DFT results

Crystal & Space group & Functional & Result \\
\hline
Al4Fe2IrRh & P4/mmm & DFT (PBEsol) & volume 12.4 Å3/atom \\
Sr2SnS3 & Immm & SevenNet-l3i5 (machine-learned potential) & volume 27.3 Å3/atom \\
hexagonal Au2Mg & P63/mmc, hexagonal & sX-LDA & calculated VBM–CBM gap 0.00 eV \\
rhombohedral LiSe3Ta & R3c, rhombohedral & DFT (PBEsol) & m_h* (harmonic average over directions) 0.322 m₀; Hill-averaged shear modulus G_H 21.16 GPa; Hill Young's modulus E_H 55.93 GPa; C11 84.77 GPa; C12 28.42 GPa \\